Task: estimate the HSE06 on r²SCAN geometries result for an O atom (bonded to 1 In, 1 Ga and 1 Zn; 3.14 Å from the defect) at an O vacancy (charge 0; the missing O was bonded to 3 In; nearest metals In at 1.9 Å, In at 2.0 Å, In at 2.1 Å, Zn at 2.9 Å and Ga at 3.4 Å) in amorphous InGaZnO₄ cooled from the melt at 3 K/ps (remark: such values missed their lab check; a learned potential made the glass).
Answer: quadrupole coupling C_Q of ¹⁷O 4.16 MHz